Calculated properties

trigonal MgAgCl3 (P-31m, no. 162), (10-10)-oriented surface, 11.4 Å slab
functional: N12
E_vac − E_VBM: 7.21 eV

MoSSe (Pnnm), sheet, 1 layer
functional: rVV10
E_vac − E_VBM: 5.71 eV

Tl2HgSe2 (Pbam), (010) surface, 22.8 Å film
functional: rev-vdW-DF2
E_vac − E_VBM: 5.07 eV

monoclinic SrScCuTe3 (P2_1/m, no. 11), (010)-oriented surface, 4.2 Å slab
functional: GGA-PBEsol
E_vac − E_VBM: 5.23 eV

trigonal GaAl2BP4 (P3m1, no. 156), (11-20)-oriented surface, 7.4 Å slab
functional: GGA-PBEsol
E_vac − E_VBM: 5.41 eV

BaAgAlH6 (F-43m), (110) surface, 10.8 Å film
functional: GGA-PBEsol
E_vac − E_VBM: 4.44 eV

ZrSe2I2, 2D sheet
functional: HSEsol
E_vac − E_VBM: 6.45 eV

Al5P2AsSb2 (R3m), (11-20) surface, 4.1 Å film
functional: GAM
E_vac − E_VBM: 5.43 eV

orthorhombic Sr2MgSb2 (Cmc2_1, no. 36), (100)-oriented surface, 7.1 Å slab
functional: GGA-PBEsol
E_vac − E_VBM: 3.77 eV

tetragonal Cs2RuO2Cl4 (I4/mmm, no. 139), (100)-oriented surface, 10.9 Å slab
functional: GGA-PBEsol
E_vac − E_VBM: 6.17 eV

monoclinic LuBiO4 (C2/c, no. 15), (010)-oriented surface, 16.4 Å slab
functional: r²SCAN
E_vac − E_VBM: 7.42 eV

rhombohedral Pb3CdSnS5 (R3m, no. 160), (11-20)-oriented surface, 6.1 Å slab
functional: vdW-DF2
E_vac − E_VBM: 4.87 eV

Rb2Cd2SSe2 (C2/m), (110) surface, 4.1 Å film
functional: r²SCAN
E_vac − E_VBM: 4.49 eV

monoclinic Cs2PbSn2Te4 (C2/m, no. 12), (010)-oriented surface, 6.6 Å slab
functional: r²SCAN
E_vac − E_VBM: 4.23 eV

GaF3, (10-10) surface slab, thickness ≈ 7 Å
functional: LDA
E_vac − E_VBM: 9.74 eV

rock-salt NaH, (001)-oriented surface, 14.3 Å slab
functional: LDA
E_vac − E_VBM: 4.30 eV

triclinic Mo2RuTe4 (P-1, no. 2), (100)-oriented surface, 13.8 Å slab
functional: HSE
E_vac − E_VBM: 4.87 eV

orthorhombic SrCaMgAsSb (Cmc2_1, no. 36), (110)-oriented surface, 8.7 Å slab
functional: revTPSS
E_vac − E_VBM: 3.09 eV

orthorhombic K2CuNbS4 (Fddd, no. 70), (100)-oriented surface, 5.5 Å slab
functional: GGA-PBEsol
E_vac − E_VBM: 4.04 eV

monoclinic CdSnO3 (P2_1/m, no. 11), (010)-oriented surface, 11.4 Å slab
functional: LDA
E_vac − E_VBM: 6.12 eV

orthorhombic ordered CdS0.6Se0.4 (Immm, no. 71), (100)-oriented surface, 7.7 Å slab
functional: r²SCAN
E_vac − E_VBM: 5.35 eV

monoclinic NaGaAs (C2/m, no. 12), (001)-oriented surface, 21.3 Å slab
functional: vdW-DF-C09
E_vac − E_VBM: 2.60 eV

monoclinic ordered W0.2Mo0.8S2 (Cm, no. 8), 2D sheet, 2L
functional: optB88-vdW
E_vac − E_VBM: 5.51 eV

SrAg2Te2 (P-3m1), (11-20) surface, 11.6 Å film
functional: vdW-DF-C09
E_vac − E_VBM: 4.32 eV

orthorhombic Ba2Au2Sn (Immm, no. 71), (010)-oriented surface, 6.4 Å slab
functional: HSE
E_vac − E_VBM: 3.00 eV

rhombohedral ordered Ga0.6Al0.4P0.8Sb0.2 (R3m, no. 160), (11-20)-oriented surface, 5.9 Å slab
functional: HSE
E_vac − E_VBM: 5.51 eV

Mo3S5Te, phosphorus substitutional on sulfur (site 3 of 5) in a sheet, site fraction 1/15
functional: LDA
remark: doubtful
E_vac − E_VBM: 5.23 eV

monoclinic Sr2SnI6 (C2/m, no. 12), 2D sheet, 1L
functional: r2SCAN+D3(BJ)
E_vac − E_VBM: 6.32 eV

orthorhombic NaAgN2O4 (Fdd2, no. 43), (100)-oriented surface, 5.8 Å slab
functional: r²SCAN
remark: doubtful: the cells may differ in a second way, such as a distortion that only some of them made, so their differences needn't come from the stated change
E_vac − E_VBM: 6.10 eV

monoclinic Zr3S2Se3Te (Cm, no. 8), 2D sheet, 1L
functional: HSE06+D3
E_vac − E_VBM: 5.60 eV

trigonal In4N3As (P3m1, no. 156), (11-20)-oriented surface, 5.5 Å slab
functional: N12
E_vac − E_VBM: 4.70 eV

hexagonal Mg3BN3 (P6_3/m, no. 176), (0001)-oriented surface, 8.9 Å slab
functional: HSE
E_vac − E_VBM: 5.52 eV